SnGe2SeTe2 in P3m1, In substituting for Ge (next to 6 Te), 1 in 8
functional: LDA
substitutional energy: -0.18 eV

Ag in Fm-3m, Au substituting for Ag, 1 in 27
functional: PBEsol
substitutional energy: -0.17 eV

orthorhombic CsFeS2 in Imm2, #44, substitutional P on the S site (6-fold site), 1 out of 16
functional: r²SCAN+rVV10
remark: doubtful: it includes the strain energy of another functional's geometry
substitutional energy: 2.39 eV

rhombohedral Ga4AlAs5 in R3m, #160, substitutional In on the Ga site (site 1 of 4), 1 out of 12
functional: PET-OMat-S (machine-learned potential)
substitutional energy: 0.32 eV

orthorhombic AgAuF4 in Fmmm, #69, substitutional Pb on the Ag site, 1 out of 4
functional: PBEsol
substitutional energy: -2.87 eV

monoclinic CSi3 in Pm, #6, substitutional Al on the Si site (site 9 of 9), 1 out of 18
functional: PBEsol
substitutional energy: -0.56 eV

cubic AlGa3P4 in P-43m, #215, substitutional Cd on the Al site, 1 out of 4
functional: PBEsol
remark: doubtful
substitutional energy: 1.85 eV

W3MoO12 in Amm2, N substituting for O (site 1 of 5), 1 in 24
functional: r2SCAN
remark: doubtful: it includes the strain energy of another functional's geometry
substitutional energy: 4.79 eV